potassium manganese chloride (KMnCl4) (space group No. 2); r²SCAN+U+rVV10; crystallographic density Dx: 2.55 g/cm³; energy relative to competing phases: 36 meV/atom
cubic Rb2SnBr6; GGA-PBE; crystallographic density Dx: 3.83 g/cm³; energy relative to competing phases: -48 meV/atom; cohesive energy: 2.66 eV atom⁻¹
copper manganese oxide (Cu7Mn3O10) (space group No. 12); r²SCAN; crystallographic density Dx: 4.68 g/cm³; cohesive energy: 4.42 eV atom⁻¹; total DOS at the Fermi energy: 0.181 per eV per atom
Li2BeH4 (space group R-3); r²SCAN; crystallographic density Dx: 0.47 g/cm³; energy relative to competing phases: 54 meV/atom; cohesive energy: 2.63 eV atom⁻¹